Simulation summary

ZnLaSc₄ [Pmma]
functional: DFT-PBEsol
volume: 24.7 Å³/atom

TaAg8 [I4/mmm], -0.8% biaxial strain in the (001) plane
functional: DFT-PBEsol
perpendicular strain ε⊥ along the (001) normal: 1.289 %

VSi₄C₄Sn [Cm]
functional: rMS-RPBEl
magnetic moment: 0.10 μB per atom

MgLa2CrO6 [R-3], +1.6% biaxial strain in the (0001) plane
functional: HSE12s
largest atomic spin magnetic moment: 2.014 μB

WSSe [P3m1]
functional: HSE06+D3
volume: 19.1 Å³/atom

C14 Co₃Nb₂Si
functional: SCAN
density of states within about 0.4 eV of the Fermi energy: 1.035 states/eV per atom

GaBN₂ [P3m1], (0001) plane strained biaxially by +2%
functional: QSGW
calculated band-gap energy: 5.54 eV

CuRb₅As₂ [R3̄m]
functional: GAM
formation energy: -0.11 eV atom⁻¹

ZnPdSc₂ [Fm3̄m]
functional: DFT-PBEsol
length of lattice vector a: 6.573 Å
D_calc: 6.122 g/cm3
⟨dNN⟩: 2.846 Å

Ag4Cd2SiGeSe4Te4 [C2]
functional: M06-2X
calculated smallest valence-to-conduction band gap at the same k-point: 3.785 eV

PbZnTe2 [R3m], -1% biaxial strain in the (0001) plane
functional: GW (G0W0 from r2SCAN)
calculated band-gap energy: 1.26 eV

K₃SeO₄F [I4/mcm]
functional: DFT (r2SCAN)
remark: doubtful
directionally averaged hole effective mass (harmonic mean): 3.026 m_e